{"compound": "Al (aluminum)", "space_group": "Fm-3m", "system": "Hf randomly substituted for Al, 2.9 defects per 100 lattice sites, static lattice, directionally averaged", "method": "r2SCAN + Kubo-Greenwood on PBEsol geometries", "residual resistivity [μΩ cm]": 13.4, "residual resistivity per defect concentration [μΩ cm per % of sites]": 4.6}
{"compound": "RuAl (ruthenium aluminide)", "space_group": "Pm-3m", "system": "Sb randomly substituted for Al, 25.0 defects per 100 lattice sites, i.e. 50% of the Al sublattice, static lattice, directionally averaged", "method": "LDA + Kubo-Greenwood on PBEsol geometries", "remark": "the extrapolation to zero broadening is over 20% unsure", "residual resistivity [μΩ cm]": 30.4, "residual resistivity per defect concentration [μΩ cm per % of sites]": 1.2}
{"compound": "Al3Ti (titanium trialuminide)", "space_group": "I4/mmm", "system": "randomly distributed C interstitials, 6.2 point defects per 100 sites of the D0₂₂ lattice, atomic motion neglected, mean over crystal directions", "method": "r2SCAN + Kubo-Greenwood on PBEsol geometries", "remark": "not checked against measurements; the extrapolation to zero broadening is over 20% unsure", "residual resistivity [μΩ cm]": 55.7, "residual resistivity per defect concentration [μΩ cm per % of sites]": 8.9}
{"compound": "NiAl (nickel monoaluminide)", "space_group": "Pm-3m", "system": "F randomly substituted for Ni, 2.8 defects per 100 lattice sites, i.e. 6% of the Ni sublattice, static lattice, directionally averaged", "method": "LDA + Kubo-Greenwood on PBEsol geometries", "remark": "many defects may have changed form on relaxing", "residual resistivity [μΩ cm]": 28.7, "residual resistivity per defect concentration [μΩ cm per % of sites]": 10}